Simulation summary

TaIrRhAl [I-4m2]; r²SCAN; formation energy from the elements -0.84 eV/atom
Al5P2AsN2 [I-4m2]; HSE; calculated density 3.111 g/cm³; mean distance to the closest neighbouring atom 2.159 angstrom; lattice parameter along the a axis 3.631 angstrom; lattice parameter c 24.27 angstrom; avg. NN distance at the N site (4 neighbors) 1.993 angstrom